## a-Al2O3 functionalized with OH at 7.2 groups/nm², surface O atom (bonded to 3 Al, and to Mg of the adsorbate; 2.6 Å below the adsorbate-free surface's top heavy atom; one of 2 alike) beside intact adsorbed MgCp2, surface coverage 0.90 nm⁻²
r2SCAN on r2SCAN+rVV10 geometries results
remark: one small patch, and a learned potential made the glass; the surface is metastable, as it has a lower form; partly dissociated, with a bond stretched by over 18%; a bond of the surface opens
ground-state q_Bader(O): -1.67 e
q_Bader(O) with the core hole (hole charge included): -0.96 e
full span of initial-state O 1s XPS shifts within the set of like atoms (highest − lowest): 0.10 eV

## quartz (silicon dioxide) [P3221, no. 154], Be substitutional on Si, charge -2, atom: O with 1 Si at 1.55 Å and 1 Be at 1.64 Å, 1.6 Å from the defect
r2SCAN meta-GGA results
O Bader charge q (ground state): -1.60 e
change in O Bader charge relative to the perfect crystal: 0.02 e

## monoclinic HfO2 [P21/c], Au on Hf's site, charge +1
r2SCAN meta-GGA results
Bader charge of one O atom 3.4 Å from the defect center: -1.29 e
average Bader charge of 2 Hf atoms 3.6 Å from the defect center: 2.66 e
Bader charge of one O atom 3.6 Å from the defect center: -1.29 e
Bader charge of one O atom 4.3 Å from the defect center: -1.33 e